Simulation summary

Q: What does LDA give for the (101̄0) facet of In₃NiPd (#164) (7.7-Å-thick slab)?
A: The density of states within about 0.2 eV of the Fermi level is 0.456 states/eV per atom.